B2GP-PLYP-D3(BJ)//ωB97X-D3(BJ) run on gaseous GaCl2(NMe2), name: dichloro(dimethylamido)gallium (remark: not checked against measurements) finished: IE_ad = 8.39 eV, adiabatic electron affinity E_ea = 1.12 eV, E(neutral) − E(anion) at the anion's equilibrium geometry = 2.22 eV
ωB97M-V//ωB97X-D3(BJ) run on gaseous ZnO, name: zinc monoxide (remark: not checked against measurements; spin-contaminated; the neutral has a lower form) finished: IE_ad = 8.86 eV, VEA = 2.17 eV
B2GP-PLYP-D3(BJ)//ωB97X-D3(BJ) run on gaseous CoOBr, name: bromooxocobalt (remark: not checked against measurements) finished: adiabatic IE with rearrangement upon ionization = 10.59 eV, VEA = 2.53 eV, adiabatic electron affinity E_ea = 2.55 eV, E(neutral) − E(anion) at the anion's equilibrium geometry = 2.62 eV
B2GP-PLYP-D3(BJ)//ωB97X-D3(BJ) run on gaseous MnBr(CO)5, name: bromopentacarbonylmanganese (remark: not checked against measurements; the double hybrid and the other functionals disagree; a ground state's spin is unsure) finished: IE_ad = 9.56 eV